crystal  space group  theory  result
rhombohedral Nb₅B₈Cl₂  R3̄m  r²SCAN  calculated density 6.05 g/cc; energy relative to competing phases 50 meV per atom; cohesion energy 6.49 eV per atom; density of states at the Fermi energy 0.32 per eV per atom
tetragonal Ti₅Tc₂C₄  I4/mmm  r²SCAN  calculated density 6.30 g/cc; energy relative to competing phases 90 meV per atom; cohesion energy 6.77 eV per atom; density of states at the Fermi energy 0.44 per eV per atom
rhombohedral NaCdBr₃  R3c  r²SCAN+rVV10  calculated density 4.42 g/cc; energy relative to competing phases 40 meV per atom; cohesion energy 2.69 eV per atom
monoclinic AlHS₂  P2₁  r²SCAN  calculated density 1.90 g/cc; cohesion energy 3.77 eV per atom
monoclinic In₂Te₃Se₂  C2/m  r²SCAN+rVV10  calculated density 5.54 g/cc; energy relative to competing phases 17 meV per atom; cohesion energy 3.01 eV per atom
orthorhombic Y₂AlSi₃  Imm2  GGA-PBEsol  calculated density 4.15 g/cc; density of states at the Fermi energy 0.46 per eV per atom
trigonal K₃H  P3̄m1  r²SCAN+rVV10  calculated density 1.08 g/cc; energy relative to competing phases 50 meV per atom; cohesion energy 1.38 eV per atom; density of states at the Fermi energy 0.38 per eV per atom
tetragonal RbBaIrH₆  P4/nmm  r²SCAN  calculated density 4.96 g/cc; energy relative to competing phases -46 meV per atom; cohesion energy 3.29 eV per atom